## amorphous SiO2 with 4.1 OH per nm², reaction O-H* + SiH3(NiPr2) → O-SiH3* + HNiPr2 (first ligand exchange), 1.45 nm² cell
transition-state theory on ωB97M-V//r2SCAN+rVV10 with a CCSD(T) cluster correction results
remark: r2SCAN+rVV10 missed its lab check on barriers; one patch of a glass that a learned potential made; the products lie above the transition state; the reference surface relaxed to a lower form
log10 k_ads→TS (k in s⁻¹) at 100 °C: 8.2
log10 k_ads→TS (k in s⁻¹) at 200 °C: 9.0
log10 k_ads→TS (k in s⁻¹) at 300 °C: 9.6
log10 k_ads→TS (k in s⁻¹) at 400 °C: 10.0

## hydrogen-terminated silicon (111) with one Si-H bond per top-layer atom, etch step (*Si)GeH(OH)2 + HF(g) + H2O(g) → *SiH + GeHF(OH)2(g) + H2O(g) (HF breaking the last Ge-Si back bond, with H2O as the proton's relay), computational cell spanning 1.15 nm² in the surface plane
transition-state theory on HSE06-D3(BJ)//r2SCAN+rVV10 with a CCSD(T) cluster correction results
remark: r2SCAN+rVV10 missed its lab check on barriers
log10 of the elementary-step rate constant in s⁻¹ from the adsorbed state at T = 25 °C: -22.6
log10 of the elementary-step rate constant in s⁻¹ from the adsorbed state at T = 250 °C: -7.3
log10 of the elementary-step rate constant in s⁻¹ from the adsorbed state at T = 600 °C: 0.7

## α-AlF3, (11-20) surface, ligand transfer F* + Al(CH3)3 → CH3* + AlF(CH3)2, which hands CH3 to a top Al atom (originally bonded to 5 F), simulation cell with a 1.39 nm² cross-section parallel to the surface
transition-state theory on RPBE//r2SCAN+rVV10 results
remark: r2SCAN+rVV10 missed its lab check on barriers; a higher saddle may lie on the way; the products lie above the transition state
log10 k_ads→TS (s⁻¹) at 150 °C, adsorbed state as reactant: 11.7
log10 k_ads→TS (s⁻¹) at 250 °C, adsorbed state as reactant: 12.0
log10 k_ads→TS (s⁻¹) at 350 °C, adsorbed state as reactant: 12.2

## Ir(111) with 3.9 O per nm² on its terrace, etch step *IrO2 + *O → IrO3(g) (the Ir is an adatom, and takes O from the terrace), 1.02 nm² cell
transition-state theory on RPBE//r2SCAN+rVV10 results
remark: not checked against measurements; a higher saddle may lie on the way; its electronic state is in doubt; the products lie above the transition state
log10 of the rate constant for crossing the barrier (in s⁻¹) at 25 °C: -4.0
log10 of the rate constant for crossing the barrier (in s⁻¹) at 250 °C: 3.3
log10 of the rate constant for crossing the barrier (in s⁻¹) at 600 °C: 7.2

## β-Si3N4(10-10) with NH2 and NH coverages of 4.5 and 4.5 nm⁻², etch step (*N)3Si(NH2) + HF(g) + HF(g) → (*N)2SiF(NH2) + *NH + HF(g) (HF breaking the Si-N back bond, with a second HF as the proton's relay), computational cell spanning 1.32 nm² in the surface plane
transition-state theory on HSE06-D3(BJ)//r2SCAN+rVV10 with a CCSD(T) cluster correction results
remark: r2SCAN+rVV10 missed its lab check on barriers; a higher saddle may lie on the way; a lower adsorbed state, with the proton already passed, may exist; a lower path may exist; a proton is already shared or passed in the adsorbed state; the saddle covers only a later part of the step
log10 of the elementary-step rate constant in s⁻¹ from the adsorbed state at T = 25 °C: -22.1
log10 of the elementary-step rate constant in s⁻¹ from the adsorbed state at T = 250 °C: -7.0
log10 of the elementary-step rate constant in s⁻¹ from the adsorbed state at T = 600 °C: 1.2

## clean GaN(11-20), reaction Zn (adatom) + Ga (top layer) → Zn (top layer) + Ga (adatom) (an adatom's exchange into the top layer), 1.14 nm² cell
transition-state theory on HSE06-D3(BJ)//r2SCAN+rVV10 results
remark: not checked against measurements
log10 of the rate constant in s⁻¹ at 700 °C: 3.0
log10 of the rate constant in s⁻¹ at 900 °C: 4.7
log10 of the rate constant in s⁻¹ at 1100 °C: 6.0

## 2×1-reconstructed clean Ge(001), reaction BH3(g) → BH2* + H* (dissociative adsorption; BH2 goes to the Ge atom and H to the Si atom) at the two atoms of one dimer (bare Ge and bare Si), cell cross-section 2.56 nm² parallel to the surface
transition-state theory on rev-vdW-DF2//r2SCAN+rVV10 results
remark: r2SCAN+rVV10 missed its lab check on barriers
log10 k_ads→TS (k in s⁻¹) at 300 °C: 12.2

## H-terminated Ge(100)-(2×1) (one H per dimer atom), etch step (*Ge)2(*GeH)GeH + HF(g) + NH3(g) → (*Ge)2(*GeH)GeF + H2(g) + NH3(g) (HF replacing H, with NH3 as the proton's relay), computational cell spanning 1.28 nm² in the surface plane
transition-state theory on rev-vdW-DF2//r2SCAN+rVV10 results
remark: r2SCAN+rVV10 missed its lab check on barriers
log10 of the elementary-step rate constant in s⁻¹ from the adsorbed state at T = 25 °C: -5.2
log10 of the elementary-step rate constant in s⁻¹ from the adsorbed state at T = 250 °C: 2.6
log10 of the elementary-step rate constant in s⁻¹ from the adsorbed state at T = 600 °C: 6.7

## GaN(0001), with OH on three in four of the top Ga atoms and H2O on the rest, reaction O-H* + HfCl4 → O-HfCl3* + HCl (first ligand exchange), 1.05 nm² cell
transition-state theory on ωB97M-V//r2SCAN+rVV10 results
remark: r2SCAN+rVV10 missed its lab check on barriers; other bonds change too; the polar slab has an unscreened field
log10 k_ads→TS (k in s⁻¹) at 100 °C: -4.5
log10 k_ads→TS (k in s⁻¹) at 200 °C: -1.0
log10 k_ads→TS (k in s⁻¹) at 300 °C: 1.4
log10 k_ads→TS (k in s⁻¹) at 400 °C: 3.0

## amorphous HfO2 with 6.7 OH per nm², reaction O-H* + ZrCl4 → O-ZrCl3* + HCl (first ligand exchange), 1.19 nm² cell
transition-state theory on ωB97M-V//r2SCAN+rVV10 results
remark: r2SCAN+rVV10 missed its lab check on barriers; one patch of a glass that a learned potential made; the saddle may be that of another motion
log10 k_ads→TS (k in s⁻¹) at 100 °C: -4.0
log10 k_ads→TS (k in s⁻¹) at 200 °C: -0.2
log10 k_ads→TS (k in s⁻¹) at 300 °C: 2.2
log10 k_ads→TS (k in s⁻¹) at 400 °C: 4.0

## otherwise clean Si(001)-2×1, with one As atom in the nearest like top site that isn't bonded to the site, reaction H* + H* → H2(g) (recombinative desorption) at the two atoms of one dimer (Si-H and Si-H), 2.36 nm² cell
transition-state theory on rev-vdW-DF2//r2SCAN+rVV10 results
remark: r2SCAN+rVV10 missed its lab check on barriers
log10 of the rate constant in s⁻¹ at 400 °C: -4.1
log10 of the rate constant in s⁻¹ at 600 °C: -0.1
log10 of the rate constant in s⁻¹ at 800 °C: 2.5
log10 of the rate constant in s⁻¹ at 1000 °C: 4.2

## hydrogen-covered Si(001)-(2×1) surface, apart from the reaction site, with one carbon atom in the nearest equivalent top-layer site that has no bond to the reaction site, reaction Cl* + H* → HCl(g) (recombinative desorption) at the two atoms of one dimer (Si-Cl and Si-H), cell cross-section 2.36 nm² parallel to the surface
transition-state theory on HSE06-D3(BJ)//r2SCAN+rVV10 results
remark: r2SCAN+rVV10 missed its lab check on barriers; the products lie above the transition state; the saddle may be that of another motion
log10 of the rate constant in s⁻¹ at 400 °C: -6.1
log10 of the rate constant in s⁻¹ at 600 °C: -1.5
log10 of the rate constant in s⁻¹ at 800 °C: 1.4
log10 of the rate constant in s⁻¹ at 1000 °C: 3.3

## clean Al-adatom-reconstructed AlN(0001)-2×2, reaction NH3(g) → NH2* + H* (dissociative adsorption; NH2 goes to the Al rest atom and H to the Al adatom) at an adatom and the nearest rest atom (bare Al and bare Al), calculated in a cell of 1.00 square nanometers
transition-state theory on HSE06-D3(BJ)//r2SCAN+rVV10 results
remark: r2SCAN+rVV10 missed its lab check on barriers
log10 surface reaction rate constant (s⁻¹, from the adsorbed state, 1100 °C): 9.6
log10 surface reaction rate constant (s⁻¹, from the adsorbed state, 1350 °C): 10.1
log10 surface reaction rate constant (s⁻¹, from the adsorbed state, 1600 °C): 10.5